First-principles data

(101) thallium gallium telluride surface (I4/mcm), 10.5 Å thick by DFT (PBEsol) => avg. NN distance r_NN 2.757 angstrom, film thickness t from the outermost nuclear positions 8.936 angstrom, shortest interatomic distance d_min 2.478 angstrom
(010) In2Al2N3P surface (Cm), 3.5 Å thick by DFT (PBEsol) => avg. NN distance r_NN 1.918 angstrom, film thickness t from the outermost nuclear positions 3.127 angstrom, shortest interatomic distance d_min 1.776 angstrom
hafnium titanium nitride (HfTi2N3) (Immm), (010) face, 8.7 Å thick by DFT (PBE) => avg. NN distance r_NN 2.101 angstrom, film thickness t from the outermost nuclear positions 6.629 angstrom, shortest interatomic distance d_min 2.021 angstrom
VPBr (P3m1), sheet, 2 layers thick by PBE+D3(BJ) => avg. NN distance r_NN 2.430 angstrom, thickness excluding van der Waals radii 8.808 angstrom, mean interlayer d-spacing 5.795 angstrom
strontium silver arsenide (SrAg4As2) (R-3m), (10-11) face, 7.9 Å thick by DFT (PBE) => avg. NN distance r_NN 2.699 angstrom, film thickness t from the outermost nuclear positions 7.422 angstrom, shortest interatomic distance d_min 2.560 angstrom
(100) intermetallic SrZrAg2Ga2 surface (Imm2), 4.3 Å thick by DFT (PBE) => avg. NN distance r_NN 2.799 angstrom, film thickness t from the outermost nuclear positions 3.215 angstrom, shortest interatomic distance d_min 2.649 angstrom
(11-20) Sn2GeSeTe2 surface (P3m1), 8.5 Å thick by DFT (PBEsol) => avg. NN distance r_NN 2.775 angstrom, film thickness t from the outermost nuclear positions 6.746 angstrom, shortest interatomic distance d_min 2.567 angstrom
(100) B19 WIr surface, 6.7 Å thick by DFT (r2SCAN) => avg. NN distance r_NN 2.662 angstrom, film thickness t from the outermost nuclear positions 4.349 angstrom, shortest interatomic distance d_min 2.652 angstrom
cadmium germanium arsenide, (110) film, ~8 Å thick, indexed on the ordered crystal's axes, outermost As replaced by P by DFT (PBEsol) => avg. NN distance r_NN 2.417 angstrom, thickness excluding van der Waals radii 7.003 angstrom, d_NN between a substituted site and the rest of the film 2.235 angstrom
(11-20) silver gallium oxide surface (P3m1), 7.7 Å thick by DFT (LDA) => avg. NN distance r_NN 1.907 angstrom, film thickness t from the outermost nuclear positions 6.994 angstrom, shortest interatomic distance d_min 1.775 angstrom
(110) B2 cesium chloride surface, 11.5 Å thick by DFT (PBEsol) => avg. NN distance r_NN 3.469 angstrom, film thickness t from the outermost nuclear positions 8.536 angstrom, shortest interatomic distance d_min 3.465 angstrom
Ga2SeS (P-3m1), sheet, 3 layers by PBE+D3(BJ) => avg. NN distance r_NN 2.409 angstrom, thickness excluding van der Waals radii 20.41 angstrom, mean interlayer d-spacing 7.844 angstrom
yttrium cadmium zirconium oxide (Y2CdZrO6) (P2_1/c), (001) face, 8.6 Å thick by DFT (PBE) => avg. NN distance r_NN 2.110 angstrom, film thickness t from the outermost nuclear positions 7.385 angstrom, shortest interatomic distance d_min 1.934 angstrom
LuRu2Si2 (I4/mmm), (100) surface, 6.2 Å film by DFT (PBE) => avg. NN distance r_NN 2.498 angstrom, film thickness t from the outermost nuclear positions 4.216 angstrom, shortest interatomic distance d_min 2.327 angstrom
ZrTiSe4 (P2/m), sheet, 2 layers by PBE+D3(BJ) => avg. NN distance r_NN 2.587 angstrom, thickness excluding van der Waals radii 9.211 angstrom, mean interlayer d-spacing 5.990 angstrom
zirconium titanium nitride (Zr2TiN3) (P-3m1), (10-10) face, 8.2 Å thick by DFT (PBEsol) => avg. NN distance r_NN 2.081 angstrom, film thickness t from the outermost nuclear positions 6.987 angstrom, shortest interatomic distance d_min 1.919 angstrom
(001) intermetallic CoNiAl2 surface (Cmcm), 6.1 Å thick by DFT (PBE) => avg. NN distance r_NN 2.450 angstrom, film thickness t from the outermost nuclear positions 4.283 angstrom, shortest interatomic distance d_min 2.401 angstrom
alpha-PtO2 (P-3m1), sheet, 3 layers by r²SCAN+D3(BJ) => avg. NN distance r_NN 2.034 angstrom, thickness excluding van der Waals radii 10.11 angstrom, mean interlayer d-spacing 4.116 angstrom
HfTiN2 (P4/mmm), (110) surface, 4.4 Å film by DFT (PBE) => avg. NN distance r_NN 2.123 angstrom, film thickness t from the outermost nuclear positions 2.352 angstrom, shortest interatomic distance d_min 2.111 angstrom
manganese cobalt sulfide (MnCoS2) (R-3m), (11-20) face, 3.4 Å thick by DFT (PBEsol) (remark: doubtful) => avg. NN distance r_NN 2.165 angstrom, film thickness t from the outermost nuclear positions 2.251 angstrom, shortest interatomic distance d_min 2.149 angstrom
Bi2Te2Se (R-3m), sheet, 3 layers thick by PBE+D3(BJ) => avg. NN distance r_NN 3.055 angstrom, thickness excluding van der Waals radii 27.08 angstrom, mean interlayer d-spacing 9.927 angstrom
copper thallium selenide (Cu2TlSe2) (I4/mmm), (100) face, 5.7 Å thick by DFT (PBEsol) => avg. NN distance r_NN 2.470 angstrom, film thickness t from the outermost nuclear positions 4.554 angstrom, shortest interatomic distance d_min 2.277 angstrom
(010) intermetallic WMn surface (Cmmm), 6.4 Å thick by DFT (PBEsol) => avg. NN distance r_NN 2.529 angstrom, film thickness t from the outermost nuclear positions 4.282 angstrom, shortest interatomic distance d_min 2.504 angstrom
FeNi (P-6m2), (11-20) surface, 7.6 Å film by DFT (PBE) => avg. NN distance r_NN 2.444 angstrom, film thickness t from the outermost nuclear positions 6.180 angstrom, shortest interatomic distance d_min 2.440 angstrom
(100) FeB-type zirconium monosilicide surface, 7.0 Å thick by DFT (PBE) => avg. NN distance r_NN 2.568 angstrom, film thickness t from the outermost nuclear positions 5.406 angstrom, shortest interatomic distance d_min 2.443 angstrom
(10-10) NiAs-type palladium antimonide surface, 14.1 Å thick by DFT (LDA) => avg. NN distance r_NN 2.681 angstrom, film thickness t from the outermost nuclear positions 12.58 angstrom, shortest interatomic distance d_min 2.656 angstrom
(010) intermetallic NbW surface (Cmme), 9.1 Å thick by DFT (PBE) => avg. NN distance r_NN 2.745 angstrom, film thickness t from the outermost nuclear positions 6.889 angstrom, shortest interatomic distance d_min 2.703 angstrom
(100) lithium thiogallate surface (Pna2_1), 6.5 Å thick by DFT (PBEsol) => avg. NN distance r_NN 2.246 angstrom, film thickness t from the outermost nuclear positions 4.537 angstrom, shortest interatomic distance d_min 2.198 angstrom
In2AlP3 (P-3m1), (10-10) surface, 9.8 Å film by DFT (PBEsol) => avg. NN distance r_NN 2.506 angstrom, film thickness t from the outermost nuclear positions 9.217 angstrom, shortest interatomic distance d_min 2.312 angstrom
(111) tungsten surface, 7.4 Å thick by DFT (PBE) => avg. NN distance r_NN 2.608 angstrom, film thickness t from the outermost nuclear positions 5.930 angstrom, shortest interatomic distance d_min 2.536 angstrom
(001) cobalt monoboride surface (Pnma), 5.9 Å thick by DFT (PBE) => avg. NN distance r_NN 1.889 angstrom, film thickness t from the outermost nuclear positions 4.591 angstrom, shortest interatomic distance d_min 1.716 angstrom
Ga5AsSb4 (I-4), (100) surface, 19.0 Å film by DFT (PBEsol) => avg. NN distance r_NN 2.581 angstrom, film thickness t from the outermost nuclear positions 18.07 angstrom, shortest interatomic distance d_min 2.463 angstrom